- amorphous SiO₂ with 4.1×10¹⁴ OH/cm², reaction O-H* + SiMe3Cl → O-SiMe3* + HCl (first ligand exchange), 1.45 nm² supercell: r2SCAN+rVV10 (remark: one patch of a glass that a learned potential made; the reference surface relaxed to a lower form) H-Cl distance at the transition state (a bond that the reaction forms) 2.26 Å, Si-O distance at the transition state (a bond that the reaction forms) 2.04 Å, O-H distance at the transition state (a bond that the reaction breaks) 0.99 Å, Si-Cl distance at the transition state (a bond that the reaction breaks) 2.60 Å, lower bound on the transition state's imaginary frequency 124 cm-1